## gas-phase DEA reaction TaF4Cl + e⁻ → TaF4 + Cl⁻
CCSD(T)//ωB97X-D3(BJ) results
remark: not checked against measurements
Eth (thermochemical, 0 K): 0.73 eV

## appearance of F⁺ from gaseous MoOF4 under electron impact (co-products: MoOF3 + 2 e⁻)
PBE0-D3(BJ)//ωB97X-D3(BJ) results
remark: not checked against measurements
Eth (thermochemical, 0 K): 21.72 eV

## the gas-phase ion-pair formation e⁻ + NFCl → NF⁺ + Cl⁻ + e⁻
r2SCAN-D4//ωB97X-D3(BJ) results
remark: not checked against measurements
Eth (thermochemical, 0 K): 11.01 eV

## gas-phase DEA reaction RhHCl + e⁻ → RhCl + H⁻
B2GP-PLYP-D3(BJ)//ωB97X-D3(BJ) results
remark: not checked against measurements
Eth (thermochemical, 0 K): 1.94 eV

## gas-phase dissociative ionization e⁻ + Mo(CO)2(CNMe) → Mo(CO)(CNMe)⁺ + CO + 2 e⁻, CNMe: methyl isocyanide
ωB97M-V//ωB97X-D3(BJ) results
remark: not checked against measurements; unsure, as CCSD(T) disagrees
Eth (thermochemical, 0 K): 7.72 eV

## the gas-phase ion-pair formation e⁻ + MoO2Cl2 → MoOCl2⁺ + O⁻ + e⁻
r2SCAN-D4//ωB97X-D3(BJ) results
remark: not checked against measurements
Eth (thermochemical, 0 K): 13.88 eV

## gas-phase dissociative ionization e⁻ + GeMeI2 → GeMeI + I⁺ + 2 e⁻
PBE0-D3(BJ)//ωB97X-D3(BJ) results
remark: not checked against measurements
Eth (thermochemical, 0 K): 12.00 eV

## gas-phase negative-ion formation process RhO + e⁻ → O⁻ + Rh
PBE0-D3(BJ)//ωB97X-D3(BJ) results
remark: not checked against measurements; a ground state's spin is unsure; an atom's spin-orbit lowering may be too small
Eth (thermochemical, 0 K): 2.60 eV

## gas-phase dissociative ionization e⁻ + AlCl(OSiMe3) → AlCl⁺ + OSiMe3 + 2 e⁻
PBE0-D3(BJ)//ωB97X-D3(BJ) results
remark: not checked against measurements
Eth (thermochemical, 0 K): 12.78 eV

## dissociative electron attachment to gas-phase AsS2 yielding AsS⁻ + S
PBE0-D3(BJ)//ωB97X-D3(BJ) results
remark: not checked against measurements
Eth (thermochemical, 0 K): 1.05 eV

## reaction OsOCl4(g) + e⁻ → OsCl4⁺(g) + O(g) + 2e⁻
B2GP-PLYP-D3(BJ)//ωB97X-D3(BJ) results
remark: not checked against measurements
Eth (thermochemical, 0 K): 13.88 eV

## the gas-phase dissociative ionization e⁻ + Mg(OH)(OiPr) → Mg(OiPr)⁺ (rearranged) + OH + 2 e⁻
CCSD(T)//ωB97X-D3(BJ) results
remark: not checked against measurements
Eth (thermochemical, 0 K): 11.82 eV

## dissociative electron attachment to gas-phase RuF6 yielding RuF5⁻ + F
ωB97M-V//ωB97X-D3(BJ) results
remark: not checked against measurements; far from the other functionals; a ground state's spin is unsure
Eth (thermochemical, 0 K): -3.26 eV

## reaction NiOF(g) + e⁻ → NiO⁺(g) + F(g) + 2e⁻
B2GP-PLYP-D3(BJ)//ωB97X-D3(BJ) results
remark: not checked against measurements
Eth (thermochemical, 0 K): 13.96 eV

## dissociative electron attachment to gas-phase AsBr2 yielding AsBr⁻ + Br
B2GP-PLYP-D3(BJ)//ωB97X-D3(BJ) results
remark: not checked against measurements
Eth (thermochemical, 0 K): 1.25 eV

## gas-phase dissociative electron attachment e⁻ + GeH(vinyl) → Ge(vinyl)⁻ + H
PBE0-D3(BJ)//ωB97X-D3(BJ) results
remark: not checked against measurements
Eth (thermochemical, 0 K): 1.70 eV